Calculated properties

* the reaction N2* → 2 N* on Al/Rh-terminated RhAl(110): rev-vdW-DF2 (remark: a much lower path may exist) nitrogen–nitrogen distance in the transition structure (bond being broken) 2.00 angstrom, imaginary frequency of the transition state (magnitude, rigid slab) 365 cm-1, net Bader charge of the adsorbate at the transition state -2.20 e, zero-point energy contribution to the forward activation barrier -0.07 eV
* N₂H₄* → 2 NH₂* on Br-precovered Mo(110) (6.2 Br/nm²), cell cross-section 1.12 nm^2: rev-vdW-DF2 nitrogen–nitrogen distance in the transition structure (bond being broken) 1.87 angstrom, imaginary frequency of the transition state (magnitude, rigid slab) 546 cm-1, net Bader charge of the adsorbate at the transition state -0.22 e, zero-point energy contribution to the forward activation barrier -0.12 eV
* elementary step NHN* + * → NH* + N* on Ir(111): rev-vdW-DF2 nitrogen–nitrogen distance in the transition structure (bond being broken) 1.86 angstrom, imaginary frequency of the transition state (magnitude, rigid slab) 559 cm-1, net Bader charge of the adsorbate at the transition state -0.89 e, zero-point energy contribution to the forward activation barrier -0.09 eV
* N₂* dissociation into 2 N* on the Al/Ir-terminated IrAl(110) surface: rev-vdW-DF2 (remark: a much lower path may exist) nitrogen–nitrogen distance in the transition structure (bond being broken) 2.02 angstrom, imaginary frequency of the transition state (magnitude, rigid slab) 290 cm-1, net Bader charge of the adsorbate at the transition state -2.11 e, zero-point energy contribution to the forward activation barrier -0.07 eV
* elementary step NH₂N* + * → NH₂* + N* on Ru(10-15): rev-vdW-DF2 nitrogen–nitrogen distance in the transition structure (bond being broken) 1.78 angstrom, imaginary frequency of the transition state (magnitude, rigid slab) 456 cm-1, net Bader charge of the adsorbate at the transition state -0.78 e, zero-point energy contribution to the forward activation barrier -0.06 eV
* dissociation of adsorbed N₂H₄ into 2 adsorbed NH₂ on Rh(111): rev-vdW-DF2 nitrogen–nitrogen distance in the transition structure (bond being broken) 2.05 angstrom, imaginary frequency of the transition state (magnitude, rigid slab) 218 cm-1, net Bader charge of the adsorbate at the transition state -0.09 e, zero-point energy contribution to the forward activation barrier -0.12 eV
* the reaction N2* → 2 N* on Ni/Si-terminated NiSi(010) (axes b < a < c): rev-vdW-DF2 (remark: a much lower path may exist) nitrogen–nitrogen distance in the transition structure (bond being broken) 1.82 angstrom, imaginary frequency of the transition state (magnitude, rigid slab) 409 cm-1, net Bader charge of the adsorbate at the transition state -2.46 e, zero-point energy contribution to the forward activation barrier -0.06 eV
* elementary step NHN* + * → NH* + N* on W(110): rev-vdW-DF2 nitrogen–nitrogen distance in the transition structure (bond being broken) 1.77 angstrom, imaginary frequency of the transition state (magnitude, rigid slab) 523 cm-1, net Bader charge of the adsorbate at the transition state -1.55 e, zero-point energy contribution to the forward activation barrier -0.05 eV
* the reaction NHN* → NH* + N* on N-terminated ε-TaN(10-11): rev-vdW-DF2 nitrogen–nitrogen distance in the transition structure (bond being broken) 2.00 angstrom, imaginary frequency of the transition state (magnitude, rigid slab) 447 cm-1, net Bader charge of the adsorbate at the transition state -1.79 e, zero-point energy contribution to the forward activation barrier -0.08 eV
* the reaction N2H4* → 2 NH2* on Hf/N-terminated HfN(100): rev-vdW-DF2 (remark: the program warned about an electronic state) nitrogen–nitrogen distance in the transition structure (bond being broken) 1.69 angstrom, imaginary frequency of the transition state (magnitude, rigid slab) 689 cm-1, net Bader charge of the adsorbate at the transition state -0.31 e, zero-point energy contribution to the forward activation barrier -0.10 eV